HSE06 (partly with r2SCAN force constants) + T-matrix and Boltzmann transport predicts that a H interstitial defect in zincblende Ge0.5Si0.5 in F-43m, #216 (ordered structure, -1 charge state, electron-phonon scattering neglected) (remark: the same calculation in r2SCAN missed its lab check on dopants that give free carriers; from a small supercell, whose images affect the defect strongly; the real, disordered material conducts heat much less well) has a lattice heat conductivity for 1 × 10¹⁷ defects per cubic centimetre at 300 K of 133 W/(m K), a lattice thermal conductivity at 300 K for a defect concentration of 1 × 10¹⁸ cm⁻³ of 132 W/(m K), a kL (300 K, defect conc. 1e19 cm⁻³) of 123 W/(m K), a lattice heat conductivity for 1 × 10²⁰ defects per cubic centimetre at 300 K of 84.8 W/(m K) and a κ_lat(300 K) at a defect concentration of 1×10²¹ cm⁻³ of 36.9 W/(m K).

HSE06 (partly with r2SCAN force constants) + T-matrix and Boltzmann transport predicts that Mg replacing Si in 3C-SiC in F-43m, #216 (-2 charge state, 1 × 10²⁰ defects per cm³, excluding phonon scattering by free carriers) (remark: the same calculation in r2SCAN missed its lab check on dopants that give free carriers; the defect's scattering is probably a little low; may not be converged in the phonon mesh) has a lattice thermal conductivity (T = 300 K, boundary mean free path Λb = 20 nm) of 33.0 W/(m K), a lattice thermal conductivity (T = 300 K, boundary mean free path Λb = 100 nm) of 82.1 W/(m K) and a lattice thermal conductivity (T = 300 K, boundary mean free path Λb = 1000 nm) of 174 W/(m K).

HSE06 (partly with r2SCAN force constants) + T-matrix and Boltzmann transport gives La replacing In in zincblende InP (neutral point defects, number density 1·10²⁰ cm⁻³) (remark: the same calculation in r2SCAN missed its lab check; from a small supercell, whose images affect the defect strongly) a phonon thermal conductivity at 300 K with the defect's mass mismatch but unchanged force constants of 60.5 W/(m K) and a κL (300 K, defect IFC perturbation only) of 24.2 W/(m K).

r2SCAN + T-matrix and Boltzmann transport gives Cl replacing N in BN in F-43m, #216 (net charge: +1, unpaired electrons: 1, free-carrier scattering omitted) (remark: this method missed its lab check on dopants that give free carriers; the defect's scattering is probably a little low; leaves out scattering by the defect's spin or reorientation) a lattice heat conductivity for 1 × 10¹⁷ defects per cubic centimetre at 300 K of 812 W/(m K), a lattice thermal conductivity at 300 K for a defect concentration of 1 × 10¹⁸ cm⁻³ of 795 W/(m K), a kL (300 K, defect conc. 1e19 cm⁻³) of 682 W/(m K), a lattice heat conductivity for 1 × 10²⁰ defects per cubic centimetre at 300 K of 400 W/(m K) and a κ_lat(300 K) at a defect concentration of 1×10²¹ cm⁻³ of 171 W/(m K).

HSE06 (partly with r2SCAN force constants) + T-matrix and Boltzmann transport predicts that Zn replacing Al in wurtzite AlN (direction-averaged, q = -1, n_def = 1e20 cm⁻³, carrier-phonon scattering not included) (remark: the same calculation in r2SCAN missed its lab check on dopants that give free carriers) has a phonon thermal conductivity at 300 K with the defect's mass mismatch but unchanged force constants of 201 W/(m K).

PBEsol (partly with r2SCAN force constants) + T-matrix and Boltzmann transport gives Sb replacing In in wurtzite InN (direction-averaged, q = +2, n_def = 1e20 cm⁻³, carrier-phonon scattering not included) (remark: the same calculation in r2SCAN missed its lab check on dopants that give free carriers; the host's gap nearly or wholly closes in this functional) a phonon thermal conductivity at 300 K with the defect's mass mismatch but unchanged force constants of 111 W/(m K).

HSE06 (partly with r2SCAN force constants) + T-matrix and Boltzmann transport predicts that substitutional O in diamond-cubic Ge (neutral, O relaxed off-center) (remark: the same calculation in r2SCAN missed its lab check; from a small supercell, whose images affect the defect strongly; rough, as an atom is too loosely held to be harmonic; rough, as it relaxed to another structure than r2SCAN's; that move may be an artifact of one k-point; rough, as its distortion may be an artifact of one k-point) has a lattice heat conductivity for 1 × 10¹⁷ defects per cubic centimetre at 300 K of 65.0 W/(m K), a lattice thermal conductivity at 300 K for a defect concentration of 1 × 10¹⁸ cm⁻³ of 59.1 W/(m K), a kL (300 K, defect conc. 1e19 cm⁻³) of 43.4 W/(m K) and a lattice heat conductivity for 1 × 10²⁰ defects per cubic centimetre at 300 K of 20.4 W/(m K).

HSE06 (partly with r2SCAN force constants) + T-matrix and Boltzmann transport gives B replacing Al in zincblende AlP (neutral charge state) (remark: the same calculation in r2SCAN missed its lab check) a lattice heat conductivity for 1 × 10¹⁷ defects per cubic centimetre at 300 K of 105 W/(m K), a lattice thermal conductivity at 300 K for a defect concentration of 1 × 10¹⁸ cm⁻³ of 104 W/(m K), a kL (300 K, defect conc. 1e19 cm⁻³) of 98.0 W/(m K), a lattice heat conductivity for 1 × 10²⁰ defects per cubic centimetre at 300 K of 69.4 W/(m K) and a κ_lat(300 K) at a defect concentration of 1×10²¹ cm⁻³ of 32.7 W/(m K).

PBEsol (partly with r2SCAN force constants) + T-matrix and Boltzmann transport predicts that As replacing B in cubic BP (neutral point defects, number density 1·10²⁰ cm⁻³) (remark: the same calculation in r2SCAN missed its lab check; rough, as its electronic state depends on the k-points) has a phonon thermal conductivity at 300 K with the defect's mass mismatch but unchanged force constants of 171 W/(m K) and a κL (300 K, defect IFC perturbation only) of 178 W/(m K).

r2SCAN + T-matrix and Boltzmann transport predicts that C on N's site in beta-Si3N4 in P63/m (2c (on the threefold axis) N site, charge -1, no free-carrier scattering, 1e20 defects/cm³) (remark: this method missed its lab check on dopants that give free carriers; the defect's scattering is probably a little low; the change in the bonds probably reaches beyond the atoms calculated; this method makes the pure crystal's conductivity far too high) has an in-plane (⊥ c) lattice thermal conductivity at 300 K of 128 W/(m K) and a lattice thermal conductivity along the c axis at 300 K of 286 W/(m K).

HSE06 (partly with r2SCAN force constants) + T-matrix and Boltzmann transport gives Cu on Ga's site in zinc-blende GaAs in F-43m (charge -2, no free-carrier scattering, 1e20 defects/cm³) (remark: the same calculation in r2SCAN missed its lab check on dopants that give free carriers; the defect's scattering is probably a little low; the change in the bonds probably reaches beyond the atoms calculated) a κL (300 K, defect IFC perturbation only) of 35.0 W/(m K).

HSE06 (partly with r2SCAN force constants) + T-matrix and Boltzmann transport gives As replacing Zn in ZnInGaO4 in R3m, #160 (ordered structure, charge state +3, phonon-carrier scattering neglected, defect concentration 1×10²⁰ cm⁻³, directionally averaged) (remark: the same calculation in r2SCAN missed its lab check on dopants that give free carriers; the real, disordered material conducts heat much less well) a phonon thermal conductivity at 300 K with the defect's mass mismatch but unchanged force constants of 25.3 W/(m K).

HSE06 (partly with r2SCAN force constants) + T-matrix and Boltzmann transport gives Cl on O's site in bixbyite In2O3 in Ia-3 (charge +1, no free-carrier scattering, 1e20 defects/cm³) (remark: the same calculation in r2SCAN missed its lab check on dopants that give free carriers; the defect's scattering is probably a little low) a κL (300 K, defect IFC perturbation only) of 11.7 W/(m K).

r2SCAN + T-matrix and Boltzmann transport gives substitutional Ga in Si-I (-1 charge state, 1 × 10²⁰ defects per cm³, excluding phonon scattering by free carriers) (remark: this method missed its lab check on dopants that give free carriers) a lattice thermal conductivity (T = 300 K, boundary mean free path Λb = 20 nm) of 14.0 W/(m K), a lattice thermal conductivity (T = 300 K, boundary mean free path Λb = 100 nm) of 28.4 W/(m K) and a lattice thermal conductivity (T = 300 K, boundary mean free path Λb = 1000 nm) of 48.5 W/(m K).

HSE06 (partly with r2SCAN force constants) + T-matrix and Boltzmann transport predicts that P replacing Ga in monoclinic Ga2O3 (1 × 10²⁰ defects per cm³ on tetrahedral gallium sites, each of charge +2, excluding scattering by free electrons and holes, mean over crystal directions) (remark: the same calculation in r2SCAN missed its lab check on dopants that give free carriers; the defect's scattering is probably a little low) has a κL (300 K, defect IFC perturbation only) of 13.6 W/(m K).

r2SCAN + T-matrix and Boltzmann transport gives Sn replacing Ge in rutile GeO2 in P4_2/mnm, #136 (defect charge q = 0, orientation-averaged) (remark: this method missed its lab check) a lattice heat conductivity for 1 × 10¹⁷ defects per cubic centimetre at 300 K of 53.5 W/(m K), a lattice thermal conductivity at 300 K for a defect concentration of 1 × 10¹⁸ cm⁻³ of 53.4 W/(m K), a kL (300 K, defect conc. 1e19 cm⁻³) of 52.5 W/(m K), a lattice heat conductivity for 1 × 10²⁰ defects per cubic centimetre at 300 K of 46.3 W/(m K) and a κ_lat(300 K) at a defect concentration of 1×10²¹ cm⁻³ of 28.8 W/(m K).

HSE06 (partly with r2SCAN force constants) + T-matrix and Boltzmann transport predicts that a H interstitial defect in α-Al2O3 in R-3c, #167 (-1 charge state, 1 × 10²⁰ defects per cm³, excluding phonon scattering by free carriers) (remark: the same calculation in r2SCAN missed its lab check on dopants that give free carriers; the defect's scattering is probably a little low) has an in-plane (⊥ c) lattice thermal conductivity at 300 K of 31.7 W/(m K) and a lattice thermal conductivity along the c axis at 300 K of 33.1 W/(m K).

PBEsol (partly with r2SCAN force constants) + T-matrix and Boltzmann transport gives F on C's site in C in Fd-3m (charge +2, 1 unpaired electron, no free-carrier scattering) (remark: the same calculation in r2SCAN missed its lab check on dopants that give free carriers; leaves out scattering by the defect's spin or reorientation; rough, as it's largely extrapolated to long waves; from a small supercell, whose images affect the defect strongly; rough, as a distortion around the defect is nearly unstable; rough, as it relaxed to another structure than r2SCAN's; that move may be an artifact of one k-point) a κ_lat(300 K) at a defect concentration of 1×10²¹ cm⁻³ of 195 W/(m K).

HSE06 (partly with r2SCAN force constants) + T-matrix and Boltzmann transport gives P replacing Mg in MgO in Fm-3m, #225 (+3 charge state, 1 × 10²⁰ defects per cm³, excluding phonon scattering by free carriers) (remark: the same calculation in r2SCAN missed its lab check on dopants that give free carriers; the defect's scattering is probably a little low) a κL (300 K, defect IFC perturbation only) of 43.3 W/(m K).

HSE06 (partly with r2SCAN force constants) + T-matrix and Boltzmann transport gives Mg replacing Be in alpha-BeO (direction-averaged, at a neutral defect density of 1e20 cm^-3) (remark: the same calculation in r2SCAN missed its lab check) a phonon thermal conductivity at 300 K with the defect's mass mismatch but unchanged force constants of 261 W/(m K) and a κL (300 K, defect IFC perturbation only) of 241 W/(m K).

r2SCAN + T-matrix and Boltzmann transport predicts that Co replacing Ga in wurtzite GaN in P6_3mc, #186 (q = -1, S = 3/2, n_def = 1×10²⁰ cm⁻³, without phonon–carrier scattering, orientational average) (remark: this method missed its lab check on dopants that give free carriers; leaves out scattering by the defect's spin or reorientation) has a phonon thermal conductivity at 300 K with the defect's mass mismatch but unchanged force constants of 228 W/(m K).

HSE06 (partly with r2SCAN force constants) + T-matrix and Boltzmann transport gives In replacing Sn in rutile SnO2 (direction-averaged, q = -1, n_def = 1e20 cm⁻³, carrier-phonon scattering not included) (remark: the same calculation in r2SCAN missed its lab check on dopants that give free carriers) a phonon thermal conductivity at 300 K with the defect's mass mismatch but unchanged force constants of 47.7 W/(m K).